Simulation summary

formula  symmetry  system  method  result
zinc zirconium nitride ZnZr₂N  No. 160  using the MgZr₂N cell parameters  r²SCAN  resistivity times mean free path, ρλ (in the basal plane) 13.07 10⁻¹⁶ Ω m²; resistivity times mean free path, ρλ (along c) 18.03 10⁻¹⁶ Ω m²
Sc-Pt compound Sc₃Pt₂  No. 164  -  PBEsol  resistivity times mean free path, ρλ (in the basal plane) 17.28 10⁻¹⁶ Ω m²; resistivity times mean free path, ρλ (along c) 14.65 10⁻¹⁶ Ω m²; Poisson's ratio (Hill average) 0.323; longitudinal speed of sound in a polycrystal 4.545 km/s; transverse speed of sound in a polycrystal 2.322 km/s; elastic Debye temperature 286.1 K
molybdenum gallium carbide Mo₂GaC  No. 187  -  r²SCAN  resistivity times mean free path, ρλ (in the basal plane) 8.929 10⁻¹⁶ Ω m²; resistivity times mean free path, ρλ (along c) 19.65 10⁻¹⁶ Ω m²; energy relative to the R3m structure 60.64 meV/atom
Pd-Au-Ni-Sn compound PdAuNiSn  No. 156  using the InAuNiSn cell parameters  PBEsol  resistivity times mean free path, ρλ (in the basal plane) 12.52 10⁻¹⁶ Ω m²; resistivity times mean free path, ρλ (along c) 16.13 10⁻¹⁶ Ω m²
niobium aluminum nitride Nb₂AlN  No. 166  -  r²SCAN  resistivity times mean free path, ρλ (in the basal plane) 10.81 10⁻¹⁶ Ω m²; resistivity times mean free path, ρλ (along c) 33.29 10⁻¹⁶ Ω m²
TiTaCu  P4/nmm  -  PBEsol  resistivity times mean free path, ρλ (in the basal plane) 5.984 10⁻¹⁶ Ω m²; resistivity times mean free path, ρλ (along c) 18.40 10⁻¹⁶ Ω m²; Poisson's ratio (Hill average) 0.320; longitudinal speed of sound in a polycrystal 4.836 km/s; transverse speed of sound in a polycrystal 2.490 km/s; elastic Debye temperature 335.5 K
fcc iridium  No. 225  -0.8% (111) biaxial strain  r²SCAN  resistivity times mean free path, ρλ (in the basal plane) 3.733 10⁻¹⁶ Ω m²; resistivity times mean free path, ρλ (along c) 3.650 10⁻¹⁶ Ω m²; energy relative to the unstrained cell 4.709 meV/atom; mean in-plane stress, positive in tension -6.859 GPa
WCu4  I4/m  -  PBEsol  resistivity times mean free path, ρλ (in the basal plane) 12.72 10⁻¹⁶ Ω m²; resistivity times mean free path, ρλ (along c) 13.60 10⁻¹⁶ Ω m²; Poisson's ratio (Hill average) 0.410; longitudinal speed of sound in a polycrystal 4.614 km/s; transverse speed of sound in a polycrystal 1.805 km/s; elastic Debye temperature 264.1 K
Zr2AlN  R3m  on the lattice of Zr2GaN  PBEsol  resistivity times mean free path, ρλ (in the basal plane) 14.18 10⁻¹⁶ Ω m²; resistivity times mean free path, ρλ (along c) 24.31 10⁻¹⁶ Ω m²
tungsten aluminum nitride WAlN₂  No. 156  -  r²SCAN  resistivity times mean free path, ρλ (in the basal plane) 15.78 10⁻¹⁶ Ω m²; resistivity times mean free path, ρλ (along c) 7.872 10⁻¹⁶ Ω m²
Cu-Rh compound CuRh₃  No. 139  using the IrRh₃ cell parameters  PBEsol  resistivity times mean free path, ρλ (in the basal plane) 5.283 10⁻¹⁶ Ω m²; resistivity times mean free path, ρλ (along c) 10.74 10⁻¹⁶ Ω m²
Au2SiSb  R-3m  -  PBEsol  resistivity times mean free path, ρλ (in the basal plane) 7.940 10⁻¹⁶ Ω m²; resistivity times mean free path, ρλ (along c) 9.434 10⁻¹⁶ Ω m²